First-principles data

[r2SCAN] BaSr2CaIr4 (Pm), 1 + 1 superlattice: calculated E_g = 0.00 eV
[r2SCAN] CaLaCu2Ge4 (Amm2): calculated E_g = 0.00 eV
[HSE06] BaSrAu2P2 (#119), 1 + 1 superlattice: calculated E_g = 0.00 eV
[r2SCAN] V2CoIrNi2Si6 (#6), 1 + 1 superlattice: calculated E_g = 0.25 eV
[N12] SrAuSnPb (#38), 1 + 1 superlattice (remark: doubtful: it relaxed to a cell whose proportions differ from the given one's by over 8%): calculated E_g = 0.00 eV
[HSE06] Rb2Cu2SSe (#38): calculated E_g = 2.75 eV
[MS-B86bl] YNi4In (#216): calculated E_g = 0.00 eV
[HSE06] ZrTiPt2Si4 (#38), 1 + 1 superlattice: calculated E_g = 0.00 eV